PET-OMat-S (machine-learned potential) gives a neutral P vacancy (site 1 of 3) in Ga5AlN3P3 (Cm) (36-atom cell, from the pure elements) a formation energy E_f of 2.3 eV.
optPBE-vdW predicts that a neutral Y-site vacancy in Ga2YZn6 (P4/mmm, No. 123) (36-atom cell, from the pure elements) (remark: doubtful: it includes the strain energy of another functional's geometry) has a formation energy E_f of 2.8 eV.
DFT (r2SCAN) gives a neutral Cu antisite on the Al site (next to 2 Al, 4 Cu and 6 Ta) in Al4Cu4Ta3W (Cm, No. 8) (36-atom cell, from the pure elements) a formation energy E_f of 1.1 eV.
PET-OMat-S (machine-learned potential) predicts that a neutral Al antisite on the Ga site in AlBeGaTe4 (I-4, No. 82) (35-atom cell, from the pure elements) has a formation energy E_f of -0.3 eV.
DFT (r2SCAN) predicts that a neutral P-on-Ga antisite (site 1 of 3) in Ga3Al2P4Sb (Imm2) (50-atom cell, from the pure elements) has a formation energy E_f of 3.0 eV.
hybrid DFT (HSE06) gives a neutral Si-site vacancy (site 1 of 2) in Ge3SiSn (Imm2, No. 44) (30-atom cell, from the pure elements) (remark: doubtful: it includes the strain energy of another functional's geometry) a formation energy E_f of 3.3 eV.
DFT (r2SCAN) gives a neutral Ga-site vacancy in Ca2Ga2Sr (P4/mbm, No. 127) (30-atom cell, from the pure elements) a formation energy E_f of 1.2 eV.
SCAN+rVV10 gives a neutral Ga antisite on the Rh site (6-fold site) in GaRh5S8 (F222, No. 22) (28-atom cell, from the pure elements) (remark: doubtful: it includes the strain energy of another functional's geometry) a formation energy E_f of -0.4 eV.
r2SCAN+rVV10 predicts that a neutral Ge antisite on the Sn site in Ge7Sn (C2/m, No. 12) (32-atom cell, Ge-rich) (remark: doubtful: it includes the strain energy of another functional's geometry) has a formation energy E_f of 0.1 eV.
hybrid DFT (HSE06) gives a neutral Zn vacancy in Pd2ZnIn (P4/mmm) (32-atom cell, from the pure elements) (remark: doubtful: it includes the strain energy of another functional's geometry) a formation energy E_f of 1.7 eV.
hybrid DFT (HSE06) predicts that a neutral Pd vacancy (site 1 of 4) in BaCa3Pd8 (P3m1) (36-atom cell, from the pure elements) (remark: doubtful: it includes the strain energy of another functional's geometry) has a formation energy E_f of 1.5 eV.
OFR2 predicts that a neutral Ag antisite on the Sn site in Ag3Se3Sn (R-3, No. 148) (28-atom cell, from the pure elements) (remark: doubtful: it includes the strain energy of another functional's geometry) has a formation energy E_f of 1.0 eV.
MACE-MPA-0 (machine-learned potential) predicts that a neutral O-site vacancy in beta-CeOPZn (32-atom cell, from the pure elements) has a formation energy E_f of 6.1 eV.
hybrid DFT (HSE06) predicts that a neutral Zr antisite on the Sc site (site 2 of 3) in P6Sc5Zr (C2/m, No. 12) (36-atom cell, from the pure elements) (remark: doubtful: it includes the strain energy of another functional's geometry) has a formation energy E_f of 0.3 eV.
SCAN+rVV10 predicts that a neutral Al antisite on the In site (site 3 of 3) in AlAs8Ga4In3 (Amm2, No. 38) (32-atom cell, from the pure elements) (remark: doubtful: it includes the strain energy of another functional's geometry) has a formation energy E_f of -0.4 eV.
hybrid DFT (HSE06) predicts that a neutral Mg antisite on the Cu site in AuCuMg4 (I422, No. 97) (48-atom cell, from the pure elements) (remark: doubtful: it includes the strain energy of another functional's geometry) has a formation energy E_f of 0.8 eV.